1. Ag2AuSn (space group P3m1): PET-OMat-S (machine-learned potential) C11 78.49 GPa, C12 77.06 GPa, C13 61.80 GPa, C33 128.4 GPa, C44 7.40 GPa
2. GaZnFeCr (space group P4mm, tetragonal): PBE+rVV10L volume 13.3 Å3/atom
3. ordered Sr0.5Ca0.5TiO3 (space group P4/mmm, tetragonal), constrained to the BaCaTi2O6 lattice: HSE06 calculated band gap 3.20 eV
4. Fe2Co3Ni3 (space group P4mm), -1.5% biaxial strain in the (001) plane: PBEsol strain perpendicular to the (001) plane 1.823 %
5. NbSSe, 2D form, uniaxially strained in-plane by +4.5%, normal to a shortest lattice vector: PBEsol (remark: doubtful) E_vac − EF 5.72 eV
6. BiSbS3, 2D form: PBE electron affinity χ 5.13 eV
7. PtVTe4 (space group P2/m, monoclinic), +3% (100) biaxial strain, out-of-plane dimension fixed: PBE+D3(BJ) density of states within about 0.2 eV of the Fermi energy 0.685 states/eV per atom, DOS spin polarization near EF 53.14 %, maximum local spin moment 1.607 μB, mean in-plane stress (negative in compression) 3.686 GPa
8. RuPbO3 (space group Pm-3m, cubic): PBE (remark: doubtful) ΔEf -0.90 eV/atom